Computed values

SrGe$_{3}$ (I4/mmm, tetragonal), Ga substitutional on Ge (site 2 of 2), substitution level 1/24 by vdW-DF3-opt1 (remark: doubtful: it includes the strain energy of another functional's geometry) => substitution energy -0.06 eV
Sc$_{6}$As$_{2}$S(010) surface (C2/m, monoclinic), 3.7 Å thick film by GGA-PBEsol => electronic density of states near the Fermi level (within about 0.2 eV) 1.384 states/eV per atom
Pd$_{4}$NiCuSn$_{2}$ (Pmmm, orthorhombic), Ag substitutional on Ni, substitution level 1/4 by HSE => substitution energy 0.52 eV
TiVO$_{4}$ (Pca2$_{1}$, orthorhombic), Cr substitutional on vanadium, doped with 12.5% chromium by HSE (remark: doubtful: the cells may differ in a second way, such as a distortion that only some of them made, so their differences needn't come from the stated change) => unit cell dimension a 5.099 Å, lattice constant b 5.395 Å, c lattice constant 9.101 Å, average nearest-neighbor distance at the 6-coordinate dopant site 1.967 Å, volume change per atom 0.411 %
ScHf$_{2}$N$_{3}$(10$\bar{1}$0) surface (P$\bar{3}$m1, trigonal), 5.5 Å thick film by GGA-PBEsol => electronic density of states near the Fermi level (within about 0.2 eV) 0.457 states/eV per atom
Li$_{2}$AcBS$_{4}$ (I$\bar{4}$2m, tetragonal) by HSE => calculated energy band gap 2.81 eV
TaNbC2 (R3m), (11-20) surface, 4.6 Å film by HSE12s+SOC => electronic density of states near the Fermi level (within about 0.2 eV) 0.398 states/eV per atom
NbCo$_{2}$B$_{2}$ (Cmc2$_{1}$, orthorhombic) by r²SCAN => unit cell dimension a 3.201 Å, lattice constant b 9.509 Å, c lattice constant 6.308 Å, mass per unit volume 8.038 g/cm^3, average nearest-neighbor distance 2.046 Å, minimum atomic pair distance r$_{min}$ 1.841 Å
Pd$_{2}$AuSn (P4/mmm, tetragonal), neutral Pd-site vacancy, 32-atom supercell by r²SCAN => average outward displacement of the defect's nearest neighbors -0.042 Å, max. displacement of host atoms 0.058 Å
cation-ordered wurtzite Zn$_{3}$WN$_{4}$, Au substitutional on Zn (site 2 of 2), substitution level 1/12 by r²SCAN => substitution energy 4.07 eV
Sc$_{3}$P (Pnma, orthorhombic), Mg substitutional on Sc (3-fold site), substitution level 1/24 by GGA-PBEsol => electronic density of states near the Fermi level (within about 0.4 eV) 1.067 states/eV per atom
AgCuF$_{6}$ (R$\bar{3}$, rhombohedral) by GGA-PBEsol => VRH shear modulus G 22.85 GPa, Young's modulus (Voigt–Reuss–Hill average) 52.51 GPa, single-crystal elastic constant C11 49.88 GPa, single-crystal elastic constant C12 -6.60 GPa, single-crystal elastic constant C13 24.20 GPa, single-crystal elastic constant C33 72.16 GPa
Mg$_{2}$Al$_{2}$Se$_{5}$ (P$\bar{3}$m1, trigonal), In substitutional on Al, substitution level 1/8 by MACE-MPA-0+D3(BJ) (machine-learned potential) => substitution energy 0.81 eV
RhAl$_{3}$ (P6$_{3}$/mmc, hexagonal), Ni substitutional on Al (3-fold site), substitution level 1/24 by r²SCAN => unit cell dimension a 4.241 Å, c lattice constant 7.753 Å, average nearest-neighbor distance at the 3-coordinate dopant site 2.549 Å, volume change per atom -0.538 %
CaPdPtGe2 (Cmme), As substituting for Ge (5-fold site), 1 in 12 by MACE-MPA-0 (machine-learned potential) => substitution energy -0.12 eV
Y$_{10}$In$_{3}$Te$_{3}$ (P$\bar{6}$2m, hexagonal), Br substitutional on Te, substitution level 1/6 by r²SCAN+rVV10 => electronic density of states near the Fermi level (within about 0.4 eV) 0.701 states/eV per atom
CaSnP$_{2}$O$_{8}$ (C2/m, monoclinic), As substitutional on P, substitution level 1/6 by r²SCAN => calculated widest DOS gap near the Fermi level E$_{F}$ 4.109 eV, calculated energy of the lowest unoccupied state relative to the highest occupied state 4.109 eV
BaAlSnH(11$\bar{2}$0) surface (P3m1, trigonal), 9.1 Å thick film by vdW-DF-cx => calculated energy band gap 0.52 eV
BaY2O4 (Fd-3m), neutral O vacancy, 28-atom cell, from the pure elements by GGA-PBEsol => E$_{form}$ 6.29 eV
Cu$_{4}$MnSe$_{4}$(001) surface (I$\bar{4}$2m, tetragonal), 22.2 Å thick film by GGA-PBEsol => electronic density of states near the Fermi level (within about 0.2 eV) 0.382 states/eV per atom, spin polarisation near the Fermi level 93.58 %, max. atomic spin moment m$_{s}$ 3.213 Bohr magnetons
CsCaInBr$_{6}$ (P312, trigonal) by mBEEF (remark: doubtful) => hole effective mass m$_{h}$* harmonically averaged over directions 5.803 mₑ
Al$_{6}$PAs$_{5}$ (C2, monoclinic), neutral Al-site vacancy (site 1 of 3), vs. pure elements, 48 atoms/cell by LDA (remark: doubtful: it includes the strain energy of another functional's geometry) => E$_{form}$ 4.81 eV
In2GaAl3N6 (Pm), neutral N interstitial, 24-atom cell, from the pure elements by GGA-PBEsol => E$_{form}$ 3.50 eV
Zn$_{6}$S$_{5}$Se (Cm, monoclinic), neutral Zn interstitial, 36-atom supercell by HSE => calculated widest DOS gap near the Fermi level E$_{F}$ 1.295 eV, calculated energy of the lowest unoccupied state relative to the highest occupied state 1.284 eV